At the r2SCAN with semicore states level, an In atom (bonded to 6 O at 2.15 to 2.49 Å) in non-crystalline In<sub>2</sub>O<sub>3</sub> (defect-free quenched configuration #6) (remark: such values missed their lab check, which had only other elements; a learned potential made the glass) shows a QCC C_Q for In-115 of 185 MHz.

According to PBEsol on r2SCAN geometries, Mo diffusing by the vacancy mechanism in Nb<sub>4</sub>N<sub>3</sub> (niobium nitride) (space group I4/mmm) (replacing niobium, with a niobium-site vacancy as its partner) (remark: not checked against measurements) has a vacancy–solute binding energy, positive for attraction of -0.01 eV.

At the DFT (r2SCAN) level, cubic (zinc blende) Al<sub>0.67</sub>Sc<sub>0.33</sub>N with 2.08% cation substitution by Zn and 2.08% anion substitution by O (fully relaxed, single Al<sub>31</sub>Sc<sub>16</sub>ZnN<sub>47</sub>O SQS) (remark: not checked against measurements) shows a cell length a of 4.540 Å.

At the hybrid DFT (HSE06) level, Y on the Al site neighboring a vacant O site in alpha-Al<sub>2</sub>O<sub>3</sub> (space group R-3c) (charge -1, spin 1/2, about C1 symmetry, nucleus: O with 3 Al at 1.80 to 1.92 Å and 1 Y at 2.27 Å, 2.27 Å from the atom with the most spin) shows a ¹⁷O HFC principal value A<sub>ii</sub> (lowest in magnitude) of -16.5 MHz, an intermediate-magnitude principal value of the ¹⁷O hyperfine tensor of -17.0 MHz, a ¹⁷O principal hyperfine coupling constant (largest in magnitude) of -31.2 MHz and an A<sub>iso</sub>^core(¹⁷O) of 2.65 MHz.

According to DFT (r2SCAN), CdS:Al (wurtzite, P63mc) with Al_Cd on 6.25% of the Cd sublattice, 1.2×10²¹ cm⁻³ (neutral dopants in a periodic supercell, lattice constants fixed at the undoped r2SCAN+rVV10 values, without SOC) (remark: the same calculation in HSE06 missed its lab check; the Fermi level is uncertain) has an E<sub>F</sub> − E<sub>V</sub> of 2.892 eV and an energy upshift ΔE of the fundamental absorption edge of 1.462 eV.

At the DD-PBE0 on HSE06 geometries level, Sb on the Ga site in monoclinic Ga<sub>2</sub>O<sub>3</sub> (charge +1, spin 1/2, on the Ga site with 6 O at a mean 2.00 Å, about Cs symmetry, nucleus: Sb with 6 O at 2.05 to 2.17 Å, part of the defect and with the most spin) (remark: this charge is never the stable one) shows a ¹²¹Sb nuclear quadrupole coupling constant of -53.4 MHz and a net unpaired spin inside the atomic Voronoi polyhedron of 0.283 electrons.

According to rev-vdW-DF2, the reaction IrF6* → IrF5* + F* on Ir(111) precovered with 4.8 C2H5 per nm² (1.03 nm² cell) has an Ir-F separation at the saddle point for the dissociating bond of 2.58 Å, a magnitude of the imaginary vibrational wavenumber at the saddle point, slab kept rigid of 112 cm^-1, a net Bader charge on the adsorbate in the activated complex of -1.69 e and a ZPE correction to the forward barrier of -0.01 eV.

According to HSE06 on r2SCAN+rVV10 geometries, polar orthorhombic (Pca21) HfO2 with Al on 6.25% of the cation sites and Nb on 6.25% of the cation sites ((001) film at 0% biaxial strain, one quasi-random Hf28Al2Nb2O64 cell, lowest unconstrained path found for polarization reversal in 32 formula units) (remark: not checked against measurements) has a barrier height for polarization switching of 35.6 meV per formula unit.

According to r2SCAN+rVV10, the etch step F(g) → F (on its neighbour Si), with the surface's Si-Si parted (the first reaction of F• near the Si-Si chain bond of (*Si)(*SiF)2SiF) on Si(110) covered by 1 ML F (one per top Si atom) (1.25 nm² surface cell) has a ΔE<sub>ZPE</sub> for the reaction, from isolated reactants to product of 0.06 eV.

According to HSE06 on r2SCAN geometries, an extra Ir atom in amorphous SiO2 of low density (Fermi level at mid-gap) (remark: not checked against measurements; the glass is a bond-switching model) has a stable charge state q of 0.00 e.

At the DD-r2SCAN level, Sn on the Zn site neighboring a H interstitial in wurtzite ZnO (space group P6<sub>3</sub>mc) (spin magnetic moments of 0 and 1 μB in charge states +3 and +2, respectively, metastable in charge state +3) (remark: one charge is never the lowest (negative U); the pair isn't bound at some charges; from an extrapolated curve; such values missed their lab check) shows a relaxation energy in charge state +2, from the equilibrium geometry of charge state +3 of 0.95 eV.

At the DFT (r2SCAN) level, Si<sub>3</sub>N<sub>4</sub> (space group P31c) (α-Si<sub>3</sub>N<sub>4</sub>-type, shear system (0001)[11-20], remaining stresses relaxed to zero) (remark: the indices depend on the axes' setting, which may be turned 180° about c from the usual one) shows a normal strain ε<sub>n</sub> across the shear plane at γ = 21% of -0.9 %, a normal strain ε<sub>n</sub> across the shear plane at γ = 24.5% of -1.2 %, a normal strain ε<sub>n</sub> across the shear plane at γ = 28% of -1.2 %, a normal strain ε<sub>n</sub> across the shear plane at γ = 31.5% of -1.2 %, a normal strain ε<sub>n</sub> across the shear plane at γ = 35% of -0.5 % and a normal strain ε<sub>n</sub> across the shear plane at γ = 36.8% of 0.5 %.

At the hybrid DFT (HSE06) level, an O vacancy with 2 N in place of 2 O beside it near the interface of orthorhombic Hf0.5Zr0.5O2(100) on amorphous Al2O3 (d<sub>int</sub> = 0.7 Å (in a-Al<sub>2</sub>O<sub>3</sub>, from interface #1)) (remark: one site in one model) shows a total spin magnetization in charge state +2 of 0.00 Bohr magnetons.

At the r2SCAN on HSE06 geometries level, F on N's site next to Mg on Ga's site in wurtzite GaN (space group P63mc) (charge 0, spin 1/2, about C1 symmetry, nucleus: F with 1 Mg at 1.99 Å and 2 Ga at 2.02 to 2.03 Å, part of the defect, 2.69 Å from the atom with the most spin) (remark: this charge is never the stable one; in a test radical the isotropic part was over 25% off the all-electron value) shows an isotropic part of the fluorine-19 hyperfine coupling of 1131 MHz and a ¹⁹F axial hyperfine parameter (A∥ − a<sub>iso</sub>)/2 of 94.1 MHz.

According to LAK on r2SCAN geometries, a Zn atom (bonded to 4 O; 3.81 Å from the defect) at interstitial H (charge -1; as a hydroxyl; nearest metals In at 2.5 Å, In at 2.6 Å, In at 2.8 Å, In at 2.9 Å and In at 3.3 Å) in amorphous InZnO_x (In/Zn = 1/2) (remark: such values missed their lab check; a learned potential made the glass; metals trap two of the electrons, and in HSE06 such forms are almost never as stable as charge +1; includes a lasting rearrangement of the glass) has a ⁶⁷Zn NMR quadrupolar coupling parameter C_Q of -22.8 MHz.

At the RPBE//r2SCAN+rVV10 level, the reaction S-H* + InMe3 → S-InMe2* + CH4 (first ligand exchange) on zinc-blende ZnS(110) with 1 ML of H<sub>2</sub>S (one per surface Zn), one third dissociated to SH + H (1.22 nm² surface cell) (remark: r2SCAN+rVV10 missed its lab check on barriers) shows a transition-state energy relative to the adsorbed state of 0.21 eV, a transition-state energy relative to the separated reactants of 0.40 eV, a barrier for the back reaction of the adsorbed products of 2.16 eV and a maximum uphill energy along the full pathway through desorption, from any state to any later one of 0.40 eV.

At the harmonic transition-state theory on optB88-vdW//rev-vdW-DF2 level, the reaction H2O* → OH* + H* on Ru(0001) precovered with 1.9 chd per nm² (1.59 nm² cell, chd: 1,3-cyclohexadiene) (remark: the same calculation in rev-vdW-DF2 missed its lab check on clean surfaces' barriers; any barrier to entering the layer is left out) shows a log10(reaction probability per collision from the gas) at 300 °C, site blocking by the layer ignored of -2.5.

At the HSE06 ΔSCF level, an added Al atom (bonded to 5 O at 1.80 to 2.05 Å; 3.1 Å into the amorphous In2O3 from the interface) at Al on In's site with added H (charge +1; 3.5 Å into the amorphous In2O3 from the interface) in a stack of HfO<sub>2</sub> on In<sub>2</sub>O<sub>3</sub> (both amorphous) (remark: atoms' shifts narrowly missed their lab check; one small model of the interface; includes a wider rearrangement of the stack) shows a XPS binding energy of Al 2p from the valence-band edge of amorphous In<sub>2</sub>O<sub>3</sub>, with single-line calibration to experiment of 71.66 eV.

According to ωB97M-V//r2SCAN+rVV10, the ligand transfer F* + Zn(C2H5)2 → C2H5* + ZnF(C2H5), which hands C2H5 to the added Zr atom (originally bonded to 6 F) on β-ZrF<sub>4</sub>(100) plus one ZrF<sub>4</sub> formula unit (1.54 nm² surface cell) (remark: r2SCAN+rVV10 missed its lab check on barriers; a lower path may exist; the product has a lower form) has an effective activation energy E<sub>a</sub>,eff (largest uphill climb from any state to a later one, desorption included) of 2.43 eV.

At the DFT (PBEsol) level, the band of the O-H stretch of hydrogen-bonded OH bonded to Si (one mode per cell) at the reacting site before the step O-HfCl3* + MeNH2 → O-HfCl2(NHMe)* + HCl (earlier: HfCl4 binds at O-H and loses Cl as HCl) on hydroxylated (101) face of α-cristobalite SiO<sub>2</sub> with 4.9 OH nm⁻² present as single silanols (cell area 1.6 nm²) (remark: not checked against measurements; rough, from few k-points) shows a sum of the two in-plane components of the infrared intensity per cell of 790 km/mol.

At the DLPNO-CCSD(T)/CBS//B3LYP-D4 plus ωB97M-V/SMD solvation level, Si-Si scission by OH⁻(aq) (Si model cluster: SiH(SiH<sub>3</sub>)F-SiH<sub>3</sub>) (microsolvated by 3 extra waters, 1 mol/L etchant, associative route) (remark: this method missed its lab check) shows a lg(k/s⁻¹) per bond from Eyring theory at 25 °C and c(etchant) = 1 mol/L of 5.9.

According to ωB97X-D3(BJ), the transition state of the gas-phase oxidative addition Ir(CH2CHCH2)(CO)3 + CH3CH2I → Ir(CH2CHCH2)(C2H5)I(CO)3 (singlet path) has a r(C–I) for the bond being broken of 2.63 Å, a MBO of the breaking C–I bond of 0.57, a d(Ir–C) of the forming bond of 2.78 Å, a Mayer bond order of the forming Ir-C bond of 0.29, a d(Ir–I) of the forming bond of 2.74 Å and a Mayer bond order of the forming Ir-I bond of 0.47.

According to DFT (PBEsol), a freestanding (111) thin film (t = 1.2 nm) of Ni (space group Fm-3m) (6-layer slab) has a relaxed interlayer spacing d_1,2 (layers numbered from the top) of 1.971 Å, a relaxed interlayer spacing d_2,3 (layers numbered from the top) of 1.999 Å and a relaxed interlayer spacing d_3,4 (layers numbered from the top) of 2.000 Å.

At the DFT (r2SCAN) level, an As DB [one Al, one Ga, one In back-bonded] near the Al<sub>2</sub>O<sub>3</sub>/As-terminated In<sub>0.5</sub>Ga<sub>0.5</sub>As(001) interface (1.1 Å into the In0.5Ga0.5As from interface 1, the upper As-terminated (001) face of In0.5Ga0.5As against Al2O3, total charge 0, reaction: among the atoms of As-H + HF, a step that breaks As-H, Al-O and F-H and forms As-As, O-Al, O-Al, Al-O, Al-O and H-H) (remark: one path at one site in one model; a more direct path may be much lower; an end point may not be fully relaxed; may include a change elsewhere in the stack; not checked against measurements) shows an activation energy of the forward reaction of 0.03 eV and a reverse barrier of 1.53 eV.